DFT results

RS-DDH predicts that Te substituting for Br in Sr2H2BrI [P4mm] (1 in 4) has a computed max. energy gap near EF of 2.499 eV, a computed occupied-unoccupied gap of 1.812 eV, a net magnetic moment of the simulation cell (spin only) of 0.999 μ_B and a largest on-site spin moment of 0.529 μ_B.

HSE06 hybrid DFT gives Ge substituting for As in Bi3AsS3 [P21/m] (1 in 4) a computed max. energy gap near EF of 0.619 eV and a computed occupied-unoccupied gap of 0.000 eV.

HSE06 hybrid DFT gives a Si_Sn^{0} center in ordered Ge0.5Si2Sn0.5C2 [I-4] (40-atom cell) a computed max. energy gap near EF of 1.688 eV and a computed occupied-unoccupied gap of 1.688 eV.

HSE06+D3(BJ) predicts that a neutral Se vacancy (next to 3 In and 1 Zn) in Zn3In2Se6 [P3m1] (33-atom cell) has a computed max. energy gap near EF of 1.007 eV and a computed occupied-unoccupied gap of 1.007 eV.